First-principles data

A (001)-oriented film of TiIn (about 10 Å thick ({10-10} on the underlying hexagonal axes)) was studied in HSE06, where its computed band gap Eg equals 0.00 eV.
Within PBEsol, Hf4RhIn (#123) is found to have a computed band gap Eg of 0.00 eV.
Within HISS, the (11-20) surface of Co3Ni2Ag (P-6m2) (7.6 Å film) is found to have a computed band gap Eg of 0.00 eV.
Within r2SCAN, the YScIr (10-10) surface (#189) (6.1 Å film) is found to have a computed band gap Eg of 0.00 eV.
Within HSE06, the Nb2W3Mo4 (11-20) surface (#164) (8.9 Å film) is found to have a computed band gap Eg of 0.00 eV.
The (101) surface of La5Ga4Al (P4/mmm) (14.6 Å film) was studied in HSE06, where its computed band gap Eg equals 0.00 eV.
A two-dimensional (2D) nanosheet of HfNb2Te6 (#12) (1 layer) was studied in r2SCAN+rVV10, where its computed band gap Eg equals 0.00 eV.
the Na3ScBr6 (0001) surface (#163) (19.4 Å film) was studied in r2SCAN, where its computed band gap Eg equals 3.56 eV.